{"compound": "FeCo4Pt5", "space_group": "Pmmm", "method": "PBEsol+DMFT", "largest lasting moment of a d shell in the paramagnet [μB]": 2.704, "largest instantaneous moment of a d shell [μB]": 2.904}
{"compound": "KYO₂", "space_group": "No. 194", "system": "(112̄0) surface plane, 8.6 Å thick layer", "method": "DFT (PBEsol)", "electron affinity [eV]": 1.03}
{"compound": "Cd3Zn3Se5Te", "space_group": "Cm", "system": "neutral Te-on-Se antisite (site 2 of 5), 36-atom cell, from the pure elements", "method": "hybrid DFT (HSE06)", "remark": "doubtful: it includes the strain energy of another functional's geometry", "formation energy [eV]": 0.66}
{"compound": "PdAl₄Si", "space_group": "No. 166", "system": "Ga on the Al site (4-fold site), 1/16 substitution", "method": "DFT-LDA", "remark": "doubtful: it includes the strain energy of another functional's geometry", "substitution energy [eV]": 0.11}
{"compound": "BaCrP₂O₇", "space_group": "No. 2", "system": "neutral interstitial Ba, cell size N_atoms = 44", "method": "DFT (r2SCAN)", "net spin moment of the cell [μB]": 18, "largest spin moment on one atom [μB]": 3.928}
{"compound": "YbHg₂", "system": "thin (112̄0)-oriented layer, thickness ≈ 10 Å, Mg substituted for the outermost Hg", "method": "hybrid DFT (HSE06)", "theoretical band gap [eV]": 0.00}
{"compound": "Ag2HgGeS2Te2", "space_group": "Fmm2", "system": "(110) surface, 15.0 Å film", "method": "DFT (PBEsol)", "mean distance to the nearest neighbour [Å]": 2.450, "distance between the film's outermost nuclei [Å]": 15.31, "shortest distance between two atoms [Å]": 2.237}
{"compound": "Ni₂AuIn₂", "space_group": "No. 127", "system": "(100) surface plane, 3.4 Å thick layer", "method": "r²SCAN+rVV10", "density of states within about 0.2 eV of the Fermi level [states/eV per atom]": 0.778}
{"compound": "MgYRh", "space_group": "No. 157", "system": "Zr on the Y site, 1/9 substitution", "method": "r²SCAN+D3(BJ)-ATM+SOC", "remark": "doubtful: it includes the strain energy of another functional's geometry", "substitution energy [eV]": 0.54}
{"compound": "Pb₄CdSTe₄", "space_group": "No. 166", "system": "(112̄0) surface plane, 8.8 Å thick layer", "method": "DFT-LDA", "electron affinity [eV]": 3.94}
{"compound": "ZrSn3S5BrTe2", "space_group": "P1", "system": "middle pair", "method": "DFT (r2SCAN)", "remark": "doubtful: the reference from which the result counts may be unsound", "interaction energy of the pair (negative for attraction) [eV]": -0.294}
{"compound": "PtPd6Au", "space_group": "P4/mmm", "system": "Ni substituting for Pt, 1 in 4", "method": "DFT (PBEsol)", "substitution energy [eV]": 0.26}